Calculated properties

Calculations on COOH on Mo(321) in the presence of preadsorbed Cp (2.4 × 10¹⁴ cm⁻²) (slab area 1.67 × 10⁻¹⁴ cm² per cell) with rev-vdW-DF2 (remark: the layer has a lower arrangement that the search missed) yield a d(O_ads–Mo_surf), shortest of 2.20 Å, a d(C_ads–Mo_surf), shortest of 2.10 Å, a longest O–C bond in the adsorbed species of 1.37 Å and an intramolecular O–H bond length of the adsorbed species of 0.98 Å.